{"compound": "ordered Hg₂Sn₀.₅Ge₀.₅Se₄", "space_group": "#5", "system": "neutral mercury-on-selenium antisite (site 2 of 4), 28-atom cell, from the pure elements", "method": "PBEsol", "remark": "doubtful: it includes the strain energy of another functional's geometry", "formation energy [eV]": 1.5}
{"compound": "ordered Hg₀.₂₅Zn₀.₇₅S", "space_group": "#6", "system": "neutral sulfur vacancy (site 3 of 4), under +2% of biaxial strain in the (010) plane ({11-20} on the underlying hexagonal axes), 32-atom cell, from the pure elements", "method": "r2SCAN+D4", "formation energy [eV]": 4.4}
{"compound": "RbAuS", "space_group": "#63", "method": "r2SCAN", "remark": "doubtful: it includes the strain energy of another functional's geometry", "formation energy [eV/atom]": -0.9}
{"compound": "Cd₃S₂Se", "space_group": "#164", "system": "(112̄0) surface plane, 7.7 Å film", "method": "r2SCAN", "surface energy [J/m2]": 0.6}